DFT results

[r²SCAN+rVV10] Al(100) + 0.8 I/nm² (adsorbed on the bare surface), 1.27 nm² cell (remark: from a provisional projection): initial-state average ICOHP of the back bonds to Al left unbroken, for surface Al that gains 1 added I neighbors = -2.06 eV, final-state average ICOHP of the unbroken back bonds to Al of surface Al atoms having 1 added I neighbors = -1.87 eV